An O atom (bonded to 3 Ga; 3.66 Å from the defect) at interstitial H (charge -1; as a hydroxyl; nearest metals Ga at 2.3 Å, Zn at 2.5 Å, Ga at 2.7 Å, Zn at 2.8 Å and Ga at 2.9 Å) in amorphous GaZnO_x (Ga/Zn = 2/1) was studied in r2SCAN (remark: such values missed their lab check; a learned potential made the glass; metals trap two of the electrons), where its ¹⁷O quadrupolar coupling constant C_Q equals 3.85 MHz and its asymmetry parameter η of the electric field gradient tensor equals 0.22.

Within HSE06 on r2SCAN geometries, an O atom (bonded to 2 In and 1 Ga; 3.68 Å from the defect) at an O vacancy holding one H (charge -1; as H on metal; the missing O was bonded to 1 In and 2 Ga; nearest metals Ga at 1.8 Å, In at 2.1 Å, Ga at 2.1 Å, Ga at 3.4 Å and Ga at 3.6 Å) in amorphous InGaO_x (In/Ga = 1/5) (remark: such values missed their lab check; a learned potential made the glass; metals trap two of the electrons, and in HSE06 such forms are almost never as stable as charge +1) is found to have a ¹⁷O quadrupolar coupling constant C_Q of 5.74 MHz.

Within LDA, Nd-substituted polar orthorhombic HfO$_2$ with Nd on 6.25% of cation sites and 1.56% of the O sites vacant to compensate it (coherently strained (001) film, 0% biaxial, disorder represented by one Hf$_{30}$Nd$_2$O$_{63}$ quasirandom cell, single ferroelectric domain, 1-axis long, 3-axis parallel to the fluorite-referenced polarization) (remark: not checked against measurements) is found to have a piezoelectric coefficient e$_{33}$ of -1.56 C/m2, a piezoelectric coefficient e$_{31}$ of -1.18 C/m2, a piezoelectric coefficient e$_{32}$ of -1.40 C/m2, a piezoelectric coefficient e$_{15}$ of -0.15 C/m2 and a piezoelectric coefficient e$_{24}$ of 0.67 C/m2.

A C substitutional on O next to a W substitutional on Hf in monoclinic HfO$_2$ (charge +2, on the O site with 3 Hf at 2.04 to 2.14 Å, atom: C with 1 O at 1.48 Å, 1 W at 1.88 Å and 1 Hf at 2.33 Å, part of the defect) was studied in r2SCAN, where its net Bader charge on C in the ground state equals -0.43 e.

Within HSE06 on r2SCAN geometries, Li-substituted ZnSe (F-43m, Zn-site dopant fraction 6.25%, dopant concentration 1.4×10²¹ cm⁻³) (periodically doped with neutral impurities, r2SCAN cell parameters from before doping, excluding SOC) (remark: this method missed its lab check) is found to have an increase in the optical gap ΔE$_g$,opt of 0.537 eV, an optical m* for p-type carriers of 0.726 m0 and a bare plasma frequency ω$_p$ of 1.62 eV.

The band of the antisymmetric C-H stretch of CH2 bonded to two C (one mode per cell) at the reacting site after the step Si-H* + Ru(EtCp)(dmpd) → Si-Ru(EtCp)* + Hdmpd (dmpd = 2,4-dimethylpentadienyl) on H-terminated Si(100)-(2×1) (one H per dimer atom) (A$_{cell}$ = 1.2 nm²) was studied in PBEsol (remark: not checked against measurements; the product may have lower forms; rough, from few k-points), where its integrated IR absorption intensity per cell, summed over both in-plane polarisations equals 8.2 km/mol.

an O vacancy near the interface in HfO$_2$/SiO$_2$/Si(001) (0.3 Å into the Si from interface 1, the upper (001) face of Si against SiO2, total charge 0, reaction: Si-Si + NH3 → Si-NH2 + H-Si) was studied in HISS + transition-state theory with a kT/h prefactor (remark: one path at one site in one model; the molecule starts bonded to another atom; not checked against measurements), where its base-10 logarithm of the zero-point-corrected forward rate in s⁻¹ at 125 °C equals -36.4 and its base-10 logarithm of the zero-point-corrected forward rate in s⁻¹ at 400 °C equals -16.0.

Within HSE06, Ga on Ti's site next to a vacancy of O in rutile TiO2 [P42/mnm] (charge 0, spin 1/2, about C1 symmetry, nucleus: Ti with 6 O at 1.86 to 2.03 Å, 2.83 Å from the atom with the most spin) (remark: the defect's images may have set the spin's place) is found to have an integrated spin magnetization in the atom's Voronoi volume of 0.081 electrons, a l = 0 projected spin population in the atom's PAW sphere of 0.001 electrons and a d-orbital spin population in the atom's PAW sphere of 0.081 electrons.

Within harmonic transition-state theory on r2SCAN+rVV10//rev-vdW-DF2, the dissociation of adsorbed SiH$_2$I$_2$ into adsorbed SiHI$_2$ and H on I-covered, Si-terminated tetragonal MoSi$_2$(112) (5.6 I nm⁻²) (lateral cell area: 1.24 nm²) (remark: the same calculation in rev-vdW-DF2 missed its lab check on clean surfaces' barriers; the surface itself rearranges; the layer rearranges into a higher form than its reference, and a lower one may exist; the barrier may be far too high, as the path may not begin at the reactant's lowest pose; the search may have missed a lower arrangement of the layer) is found to have a log₁₀(k_−1/s⁻¹), reverse step, per site with θ = 1 for each reacting adsorbate, T = 300 °C of 1.7.

Within transition-state theory with Eckart tunneling on ωB97M-V//ωB97X-D3(BJ), the gas-phase insertion SiCl(CH3)3 + SiHCl → CH3Si(CH3)2SiHCl2 (remark: this method missed its lab check on rates; may be far slower at low pressure) is found to have a log10(k$_∞$/k$_{coll}$) at 100 °C of -8.4, a log10(k$_∞$/k$_{coll}$) at 200 °C of -7.8, a log10(k$_∞$/k$_{coll}$) at 300 °C of -7.4 and a log10(k$_∞$/k$_{coll}$) at 400 °C of -7.1.

Within r2SCAN+rVV10//rev-vdW-DF2, the reaction AlHCl* → AlCl* + H* on Al/Cu-terminated θ-CuAl2(101) (remark: this method puts whole depositions too far uphill) is found to have a Δ$_r$E for separately adsorbed species of -0.32 eV.

An O atom (bonded to 1 In, 1 Ga and 1 Zn; 3.80 Å from the defect) at interstitial H (charge -1; as H on metal; nearest metals In at 1.8 Å, Ga at 2.0 Å, Zn at 2.0 Å, Ga at 2.8 Å and Ga at 3.1 Å) in amorphous multicomponent oxide with In, Ga and Zn cations in a mole ratio of 3:2:1 was studied in LAK on r2SCAN geometries (remark: such values missed their lab check; a learned potential made the glass; usually not the lowest form at this charge), where its ¹⁷O quadrupolar coupling constant C_Q equals 5.40 MHz.

Within rev-vdW-DF2, CH$_3$O on Ru(0001) with 1.3 DMBD nm⁻² preadsorbed (1.59 nm² cell, dmbd: 2,3-dimethylbutadiene) (remark: this method missed its lab check on clean surfaces) is found to have an energy of formation from CH$_4$(g), H$_2$O(g) and H$_2$(g) of 0.44 eV.

Si_P-doped InAlP$_2$ (P-4m2) at 1.56% site fraction, 3.4×10²⁰ Si/cm³ (ordered alloy, periodically repeated neutral dopants, lattice constants fixed at the undoped r2SCAN values, no SOC) was studied in r2SCAN (remark: not checked against measurements), where its net magnetic moment per dopant equals 0.98 μB, its magnetic moment of the silicon atom equals 0.13 μB and its magnetic moment on the atoms neighboring Si equals 0.10 μB.

Within LC-ωPBE-D3(BJ)/SMD//B3LYP-D4, the oxidation of the Si–H bond in SiH(OH)$_2$-H by peracetic acid in aqueous solution (3 more waters included explicitly, 1 mol dm⁻³ etchant, oxidation proceeds stepwise) (remark: this method missed its lab check; in ωB97M-V/SMD it lies below a neighboring minimum, so is no barrier from that side) is found to have a TS2 free energy vs. free reactants (2 H transfers, 25 °C) of 60.7 kJ/mol.

Within ωB97M-V//ωB97X-D3(BJ), the gas-phase dissociation WCl4(OiPr)2⁺ → WCl4(OiPr)⁺ + OiPr (remark: not checked against measurements; the ion is at best metastable) is found to have an E$_{diss}$ at 0 K of 1.68 eV.

β-Ga$_2$O$_3$ (space group C2/m) doped with 1.6×10²¹ cm⁻³ Se (4.17% substitution on the Ga sublattice) (periodic array of neutral dopants, site beside 4 O, at the undoped r2SCAN lattice, third-lowest competing form, moved to the site beside 6 O, site symmetry m) was studied in r2SCAN (remark: not checked against measurements), where its energy relative to the preferred form with site symmetry m equals 0.44 eV, its ⟨d$_{NN}$⟩ around Se equals 2.059 Å, its shortest distance from Se to an atom in its first coordination shell equals 1.842 Å, its d$_{max}$(Se–NN) equals 2.297 Å and its displacement of the Se atom from its ideal lattice site equals 0.10 Å.

The K interstitial in InAl$_3$P$_4$ [P$\bar{4}$3m] (ordered alloy) was studied in DD-RSH-CAM, where its nearest-neighbour K–Al distance, charge state +1 equals 2.68 Å.

Within LAK on r2SCAN geometries, an O atom (bonded to 2 In and 1 Ga at 1.82 to 2.22 Å) in amorphous InGaO_x (In/Ga = 2/1) (sample 4, generated by quenching, no defect introduced) (remark: such values missed their lab check; a learned potential made the glass; the sign means little, as η is near 1) is found to have a ¹⁷O quadrupolar coupling constant C_Q of -5.70 MHz.

Interstitial O in MgO [Fm-3m] (net spin 1 μB at charge -1 and 0 μB at charge -2) was studied in HISS (remark: one charge is never the lowest (negative U)), where its generalized coordinate change ΔQ, charge states -1/-2 equals 4.98 amu^½ Å and its maximum atomic displacement between charge states -1 and -2 equals 0.88 Å.

Within HISS, interstitial H near the interface of Al2O3 on Al0.25Ga0.75N(0001) (5.1 Å into the amorphous Al2O3 from interface 1, the Ga face, (0001), of Al0.25Ga0.75N against Al2O3, bonded to 1 O at charge +1, bonded to 2 Al at charge -1) (remark: one site in one model; one charge is only metastable; the H stays a proton, with its electrons on the stack's own atoms; the same calculation in HSE06 missed its lab check) is found to have a +1/0 trap level above the Al$_{0.25}$Ga$_{0.75}$N valence band edge of 5.55 eV.

Within r2SCAN+rVV10//rev-vdW-DF2, OH adsorbed on Ir(111) precovered with 2.9 CH2CHCH2 per nm² (1.03 nm² cell) (remark: the same calculation in rev-vdW-DF2 missed its lab check on clean surfaces) is found to have a formation energy ΔE$_f$ with respect to gaseous H$_2$O and H$_2$ of -0.03 eV and a change in adsorption energy relative to the clean surface (positive = weaker binding) of -0.12 eV.

The reaction As(CH3)3(g) → As(CH3)2* + CH3* (dissociative adsorption; As(CH3)2 goes to the Sb atom and CH3 to the Ga atom) at two bonded surface atoms (bare Ga and bare Sb) on clean (110) face of GaSb (lateral cell area of 1.58 nm²) was studied in r2SCAN+rVV10, where its Bader partial charge of the reacting antimony atom at the transition state equals -0.23 e, its Bader partial charge of the reacting gallium atom at the transition state equals 0.52 e, its Bader partial charge of the reacting arsenic atom at the transition state equals 0.68 e and its Bader partial charge of the reacting carbon atom at the transition state equals -0.35 e.

rutile TiO$_2$ with 1 Ti replaced by Ga and 1 by P in a supercell of 16 formula units (minimum-energy configuration among those examined, no residual stress, sp. gr. P1, rutile parent-cell axes (a ≤ b)) was studied in LDA (remark: not checked against measurements; the rutile cell can't hold a distortion that may lower it; undoped rutile TiO2 comes out much too soft; includes local shifts around the defects), where its mean Ti polar displacement ⟨u$_a$⟩ equals 0.001 Å, its average polar shift of Ti in the b direction equals 0.021 Å and its average polar displacement of Ti along c equals 0.025 Å.

Within r2SCAN, a B substitutional on Ga next to a P substitutional on N in wurtzite GaN (charge 0, Cs symmetry, local vibrational mode: the 5th highest of 7, in a phonon gap) is found to have a normalized kinetic energy distribution (KED) weight in the mode for a neighboring N atom 1.65 Å away from the defect's B of 0.02.

Within ωB97M-V/SMD//B3LYP-D4 with no outer waters, the aqueous species Hf(C$_3$H$_4$O$_3$)(H$_2$O)$_6$²⁺ (dodecahedral, singlet, ligand bound by 1 alcohol O and 1 carboxyl O; ligand, in any protonation state: L-lactate) is found to have a bond order (Wiberg) of Hf with the ligand's alcohol O of 0.87, a Wiberg bond order of the Hf–O(carboxyl) bond of 0.52, a min. Hf–O(aqua) Wiberg bond order (WBO) of 0.32 and a largest Hf–O(water) Wiberg bond index of 0.40.

a H adatom on Os(0001) was studied in transition-state theory on r2SCAN+rVV10 (remark: this method missed its lab check on barriers; only a scale, as the barrier is under 3 kT), where its Γ$_{hop}$ per path in the easiest direction at 250 °C equals 1.2e+12 s⁻¹ and its Γ$_{hop}$ per path in the easiest direction at 400 °C equals 2.2e+12 s⁻¹.

Within binary-encounter-Bethe (BEB) theory on G0W0 levels//ωB97X-D3(BJ), gaseous FeCl2(CO)2 (name: dicarbonyldichloroiron) (remark: not checked against measurements) is found to have a ⟨σ$_{ion}$ v⟩ for Maxwellian electrons at kT_e = 2 eV of 3.3e-16 m³/s, a ⟨σ$_{ion}$ v⟩ for Maxwellian electrons at kT_e = 3 eV of 2.8e-15 m³/s, a ⟨σ$_{ion}$ v⟩ for Maxwellian electrons at kT_e = 5 eV of 1.9e-14 m³/s and a ⟨σ$_{ion}$ v⟩ for Maxwellian electrons at kT_e = 10 eV of 1e-13 m³/s.

Within DD-PBE0 on HSE06 geometries, F on O's site next to Y on Zr's site in monoclinic ZrO2 [P21/c] (charge -1, spin 1/2, on the O site with 3 Zr at a mean 2.09 Å, about C1 symmetry, nucleus: Zr with 7 O at 2.05 to 2.29 Å, 5.71 Å from the atom with the most spin) (remark: hardly checked against measurements for such a metal; much of the isotropic part may be the PAW potential's error; the isotropic part is numerically unsure by about 3 MHz; the orbital term is left out, and may be large; the isotropic part lacks core polarization) is found to have a ⁹¹Zr isotropic hyperfine coupling constant of -7.29 MHz.

Ge/Ti co-doped orthorhombic Pbcn Hf$_{0.5}$Zr$_{0.5}$O$_2$ with 3.12% Ge and 3.12% Ti on the cation sites (no applied stress, one SQS realization with cell contents Hf$_{15}$Zr$_{15}$GeTiO$_{64}$) was studied in PBEsol (remark: not checked against measurements), where its shortest pseudocubic lattice parameter equals 4.926 Å, its b$_{pc}$ (a$_{pc}$ ≤ b$_{pc}$ ≤ c$_{pc}$) equals 5.167 Å and its longest pseudocubic lattice parameter equals 5.653 Å.

the aqueous conversion of [Pb(C2H7NO)(OH)]⁺ (distorted trigonal pyramidal, singlet, ligand bound by 1 alcohol OH and 1 amine N, protonated at coordinated alcohol O) to [Pb(C2H7NO)(OH)(H2O)]⁺ (trigonal pyramidal, singlet, ligand bound by 1 amine N, protonated at alcohol O) (balanced by liquid water; ligand, in any protonation state: ethanolamine) was studied in LC-ωPBE-D3(BJ)/SMD//B3LYP-D4 with no outer waters (remark: not checked against measurements), where its standard Gibbs free energy change at 25 °C equals 10.6 kJ/mol.

Within RPBE//rev-vdW-DF2, the reaction Mo((CH3)3CN)2(N(CH3)2)2* → Mo((CH3)3CN)2(CH3NCH2)(N(CH3)2)* + H* on Mo(110) precovered with 24.0 B per nm² (1.75 nm² cell) (remark: this method puts whole depositions too far uphill; the search may have missed a lower arrangement of the layer; the products may have a lower form, or attract) is found to have a Δ$_r$E for separately adsorbed species of 0.25 eV.